compound; space group; theory; result
NaV3O7; C2; r2SCAN+U; "energy above the ground-state hull 9 meV/atom; volumetric mass density 3.44 g/cc"
Ti5As2S; Pbam; r²SCAN; calculated bandgap energy 0.00 eV
BaMg2In2; P4/nmm; r²SCAN; "λ_dip (reflectance) 740 nm; reflectance R(λ_dip) 46 %"
Li2LaTa2O7; I4/mmm; r²SCAN; "5d-projected local density of states at the Fermi level per eV per lanthanum atom 0.072; 4f-projected local density of states at the Fermi level per eV per lanthanum atom 0.21; 5d-projected local density of states at the Fermi level per eV per tantalum atom 0.41; 2p-projected local density of states at the Fermi level per eV per oxygen atom 0.023"
Eu4AsS3; I4/mmm; r2SCAN+rVV10; atomic volume 25.5 Å^3/atom
Cs3InU3S8; R-3m; r2SCAN+rVV10; "site-resolved magnetic moment (In) 0.03 Bohr magnetons; site-resolved magnetic moment (U) 2.28 Bohr magnetons"
Cr2Zn2Al7; C2/m; r²SCAN; net spin moment 0.00 μB per atom
MnRuSe2; P-4m2; r2SCAN+rVV10; B0 37 GPa
Ag2AsCl5; P1; r2SCAN+rVV10; ΔEf -0.73 eV per atom
Sr3Pd3Ga; C2/m; r²SCAN; "stiffness matrix element C11 61.9 GPa; stiffness matrix element C12 34.7 GPa; stiffness matrix element C13 33.2 GPa; stiffness matrix element C22 76.6 GPa; stiffness matrix element C23 32.0 GPa; stiffness matrix element C33 65.0 GPa"
Pd5AgBi; P4/mmm; r²SCAN; density of states at the Fermi level 0.55 per eV per atom
Ba2Au6GaSi; Fm-3m; r²SCAN; "Ga 4p PDOS per atom integrated over occupied states 3.0; gallium 4p band centre (filled states only, Fermi level at zero) -3.29 eV; Si 3p PDOS per atom integrated over occupied states 3.3; silicon 3p band centre (filled states only, Fermi level at zero) -4.35 eV"